r2SCAN+rVV10 with HSE06 band edges predicts that Fm-3m PbSe(110) on F-43m InP(110) (remark: this method missed its lab check) has a CBO (PbSe − InP) of -0.82 eV.